{"compound": "otherwise H-covered diamond(111)", "system": "reaction CH3* + H* → CH4(g) (recombinative desorption) at two neighbouring top atoms (C-CH3 and C-H), 0.88 nm² cell", "method": "rev-vdW-DF2//r2SCAN+rVV10", "remark": "r2SCAN+rVV10 missed its lab check on barriers; a spin crossing wasn't calculated", "activation energy E_a [eV]": 3.74}
{"compound": "SiO2(101) (α-cristobalite, single SiOH: 4.9 nm⁻²)", "system": "N atom (in H5N2Si; bonded to 2 H and N; accepting an H bond from O, donating an H bond to O) of the adsorbed product of the step O-SiH3* + N2H4 → O-SiH2(NHNH2)* + H2 (earlier: SiH3(NiPr2) binds at O-H and loses NiPr2 as HNiPr2), θ = 0.61 nm⁻²", "method": "HSE06 ΔSCF on r2SCAN+rVV10 geometries", "remark": "not checked against measurements; the product may have lower forms", "N 1s XPS chemical shift referenced to the N atom bonded to N and 2 H in the free N2H4 molecule [eV]": 0.33}